Computed values

[r²SCAN] nitrogen on the oxygen site with added hydrogen near the interface of a-Al2O3 on a-InGaZnO4, 2.5 Å deep in a-InGaZnO4, measured from interface 1 (remark: one site in one model; includes a wider rearrangement of the stack; not checked against measurements): binding energy versus interstitial H 4.7 Å into amorphous InGaZnO4, positive if bound, n-type limit with EF at the a-InGaZnO4 CBM = 0.43 eV